Crystal  System  Theory  Remark  Bader charge of Cl (ground state) [e]  Bader charge of Cl (with the core hole, counting its charge) [e]  Adsorbate's gain of Bader electrons with the core hole (which overstates the charge transfer)
amorphous HfO₂ surface with F at an areal density of 6.7 atoms/nm²  Cl atom (bonded to Al, and to Hf of the surface) of intact adsorbed AlMe2Cl, adsorbate coverage of 0.84 per nm²  r2SCAN on r2SCAN+rVV10 geometries  one small patch, and a learned potential made the glass; the surface is metastable, as it has a lower form  -0.78  -0.01  0.15